DFT results

* monoclinic niobium(IV) telluride (space group C2/m, No. 12): DFT (r2SCAN) density 6.97 g/cm³, energy above competing phases 7 meV/atom, cohesive energy 4.19 eV/atom, states at Fermi level 0.39 per eV per atom [measured: density = 7.6 g/cm³]
* tetragonal Ca2Sn3Te5 (space group I4/mmm, No. 139), gap: own, wavelength: 589, thickness: 500: r²SCAN+rVV10 calculated height of the onset of absorption above the band gap 0.03 eV, calculated Kane energy of the transition across the least direct gap 2.29 eV, spread of the onset of absorption between polarisations 0.30 eV, limiting solar efficiency of a film 500 nm thick 17.0 %, birefringence at 589 nm 3.329
* NbRh3 (space group Pm-3m): DFT (r2SCAN) net magnetic moment 0.00 μB per atom
* cubic Sc2RuOs (space group Fm-3m, No. 225): DFT (r2SCAN) volume 16.4 Å³ per atom
* scheelite-type HfSiO4 (space group I41/a): r²SCAN, averaged at 300 K mean hole mass 2.29 mₑ
* tetragonal ScAg2Zn3 (space group P4/mmm, No. 123): r²SCAN+rVV10 formation energy -0.15 eV per atom
* SrSn2As2 (space group R-3m): HSE06 with spin-orbit coupling inversion energy by HSE06 (negative if inverted) -0.03 eV
* orthorhombic CaAg2Tl (space group Pmma, No. 51): anisotropic Eliashberg theory in PBEsol superconducting temperature by anisotropic Eliashberg theory 0.2 K
* trigonal Cs2LiRhBr6 (space group P-3m1, No. 164): hybrid DFT (HSE06) calculated band gap 2.91 eV
* hexagonal Mg2CrB6 (space group P6/mmm, No. 191): DFT (r2SCAN) largest atomic moment 2.24 μB, magnetisation 0.00 T, size of the spin polarisation at Fermi level 0.0 %, lead of parallel spins over the best other order -76 meV per magnetic atom
* 2H-tungsten sulfide selenide, carriers: holes: PBEsol, with HSE06's band energies acoustic phonons' share of the holes' resistance, to the nearest 5% 55 %, holes' density-of-states mass on HSE06's bands 0.69 mₑ
* hexagonal Ba2CaBr6 (space group P-62m, No. 189): DFT (r2SCAN) net magnetic moment 0.00 μB per atom